## FeNiPt$_{2}$(100) surface [No. 119], 5.6-Å-thick slab
AM05 results
magnetization M: 1.12 μB/atom

## Au$_{2}$Ba$_{8}$P [No. 12]
PBEsol results
near-Fermi-level density of states (DOS, window half-width ≈ 0.4 eV): 1.199 states/eV per atom

## ordered Hg$_{0.875}$Zn$_{0.125}$Te [No. 38], Te$_{i}^{0}$, 32-atom cell, chemical potentials of the pure elements
MACE-MPA-0 (machine-learned potential) results
remark: doubtful: the cell, or its vacuum, may be too small for this result
ΔE$_{f}$: 1.38 eV

## WSTe [Imm2], sheet, 2 layers
HISS results
calculated lowest direct bandgap: 1.718 eV
m$_{h}$* (harmonic average over directions): 2.128 m_0

## TiTaMoCo [F-43m], (110) surface, 8.7 Å film
r²SCAN results
near-Fermi-level density of states (DOS, window half-width ≈ 0.2 eV): 0.775 states/eV per atom

## Cu$_{3}$NiRu$_{5}$ [No. 44]
PBEsol results
atomic volume: 12.5 Å³/atom

## N$_{2}$OZr$_{8}$ [No. 12], Va$_{N}^{0}$, calculated in a cell of 33 atoms
r2SCAN+SOC results
near-Fermi-level density of states (DOS, window half-width ≈ 0.4 eV): 0.648 states/eV per atom

## Ag$_{2}$CuMg, (110) surface slab, ≈11-Å-thick layer
r²SCAN results
near-Fermi-level density of states (DOS, window half-width ≈ 0.2 eV): 0.308 states/eV per atom

## Zn4Sn4AsP5Sb2 [P1]
r²SCAN results
ΔH$_{f}$: -0.20 eV per atom

## La$_{2}$Ni(110) surface [No. 12], 14.0-Å-thick slab
HISS results
near-Fermi-level density of states (DOS, window half-width ≈ 0.2 eV): 0.899 states/eV per atom

## Cd$_{3}$Mg$_{2}$S$_{3}$Te$_{2}$(11$\bar{2}$0) surface [No. 160], 8.5-Å-thick slab
sX-LDA results
remark: doubtful: it includes the strain energy of another functional's geometry
surface energy per unit area: 0.39 J/m^2

## Al$_{2}$B$_{2}$GaInSb$_{6}$ [No. 5]
PBEsol results
Voigt–Reuss–Hill shear modulus: 31.51 GPa
Young's modulus (Voigt–Reuss–Hill average): 80.65 GPa
highest zone-center phonon frequency of the computed cell: 485.2 cm^-1
E$_{mix}$ (ref. InAlBSb$_{3}$ and GaAlBSb$_{3}$, both Imm2): 3.732 meV/atom
ν$_{H}$: 0.280
estimated Vickers hardness (empirical correlation): 4.757 GPa

## beta-B$_{3}$Si, Cr$_{B}$ (site 2 of 4), 1 out of 24
r²SCAN results
ΔE$_{sub}$: 3.96 eV

## MgPtAgGa [F-43m], (110) surface, 8.9 Å film
r²SCAN results
surface energy per unit area: 0.88 J/m^2

## C$_{2}$Ge$_{2}$Si$_{3}$Sn [No. 5], Va$_{Si}^{0}$ (site 2 of 2), 32-atom cell, chemical potentials of the pure elements
mBEEF results
remark: doubtful: it includes the strain energy of another functional's geometry
ΔE$_{f}$: 3.20 eV

## FeMnSnTa(110) surface [No. 216], 8.6-Å-thick slab
r2SCAN+rVV10 results
surface energy per unit area: 1.64 J/m^2